crystal, symmetry, case, functional, result
In2Ga2P3As, Amm2, -, DFT-LDA, calculated bandgap energy 0.5 eV
TaPO5, #129, -, GGA-PBE, m_e* 1.48 m₀
Si3Ge5, P-43m, -, HSE, calculated bandgap energy 1.0 eV
ilmenite cadmium metastannate, #148, "(11-20) facet, film thickness 5.5 Å", r²SCAN, mean nearest-neighbour (NN) spacing 2.045 angstrom; z_max − z_min of the slab's atomic positions 4.579 angstrom; smallest interatomic separation 1.986 angstrom